First-principles data

CrB-type NbB, -0.5% uniaxial deformation along [010]; GGA-PBEsol; maximum distance from B to its first-shell neighbors: 1.878 angstrom; average transverse strain: 0.096 %